Simulation summary

Q: What does r2SCAN+rVV10 give for tetragonal Sr₄P₂O (001) on top of CaFe2O4-type SrY₂O₄ (001)?
A: The ideal work of separation (W_sep) is 0.84 J/m2, the smallest cross-interface atomic separation is 2.48 angstrom and the dipole-induced potential shift at the interface is 0.03 eV.

Q: What does DFT (r2SCAN) give for the Tb/InAs (110) interface?
A: The energy per unit interface area is -3.41 J/m2.

Q: What does r2SCAN with HSE06 band edges give for largely disordered Al on amorphous ZrO2 with 7 O/nm² between them (remark: a learned potential made the glass; doubtful)?
A: The p-type Schottky barrier height is 4.403 eV.

Q: What does r2SCAN+rVV10 give for Ni (001) on scheelite-structured PbWO₄ (101)?
A: The interface distance d_int is 1.94 angstrom.

Q: What does r2SCAN+rVV10 with HSE06 band edges give for R-3 BiI3(01-12) on I4mm BaSrTi2O6(110) [perovskite (100)]?
A: The Ev(BiI₃) - Ev(BaSrTi₂O₆) is 1.72 eV.

Q: What does DFT (r2SCAN) give for crystalline W₃TaN₄/a-HfO₂, interfacial oxygen 4.5 nm⁻² (remark: a learned potential made the glass)?
A: The Φm,vac (separated metal slab) is 5.888 eV.

Task: estimate the r2SCAN with hybrid band edges result for the interface between a-Ho₀.₇Ta₀.₃O₁.₈ and GaN (remark: a learned potential made the glass; this method failed a lab check: barrier for electrons; 4f levels left out).
Answer: Ec(Ho₀.₇Ta₀.₃O₁.₈) - Ec(GaN) 1.797 eV

Task: estimate the r2SCAN+rVV10 result for P3121 BaZnO2(10-10) on P63/mmc InGaO3(0001).
Answer: ideal work of separation (W_sep) 2.30 J/m2, smallest cross-interface atomic separation 1.78 angstrom and dipole-induced potential shift at the interface -2.01 eV

Q: What does DFT (r2SCAN) give for Ti on H-terminated diamond(111)?
A: The energy per unit interface area is 1.18 J/m2.

Task: estimate the r2SCAN+rVV10 result for orthorhombic Y₃Ge₅ (011) on top of chalcopyrite MgGeAs₂ (100) (remark: this method failed a lab check: work of separation).
Answer: ideal work of separation (W_sep) 1.58 J/m2

Task: estimate the r2SCAN+rVV10 result for hexagonal Co (0001) on top of hexagonal WS₂ (0001).
Answer: smallest cross-interface atomic separation 2.19 angstrom and dipole-induced potential shift at the interface 0.64 eV

Task: estimate the r2SCAN+rVV10 result for P-4m2 AlGaAs2(100) [zincblende (110)] on Fdd2 Au2O3(110).
Answer: smallest cross-interface atomic separation 1.71 angstrom

Q: What does HSE06+SOC give for the ZnCdS (6.25% Zn)–InP heterointerface (substrate: InP(110)) (remark: this method failed a lab check: barrier for electrons)?
A: The Ec(InP) - Ec(Zn₀.₀₆₂₅Cd₀.₉₃₇₅S) is 0.204 eV.

Task: estimate the r2SCAN+rVV10 result for NbSe₂/monolayer SnS.
Answer: unrelaxed interfacial cleavage energy 0.418 J/m2, vertical distance between the monolayer and the surface 3.021 angstrom, contact work function 5.756 eV and sheet-induced vacuum level shift -0.815 eV

Task: estimate the r2SCAN+rVV10 result for I4/mcm Ni2B(211) on I4/m Nb5Te4(110).
Answer: ideal work of separation (W_sep) 1.95 J/m2, smallest cross-interface atomic separation 2.25 angstrom and work function difference (Ni₂B minus Nb₅Te₄) 1.28 eV

Q: What does dielectric-dependent PBE0 give for the interface between a-Pr₀.₇Ga₀.₃O₁.₅ and GaN (remark: a learned potential made the glass; 4f levels left out)?
A: The theoretical forbidden gap width of the dielectric is 5.153 eV.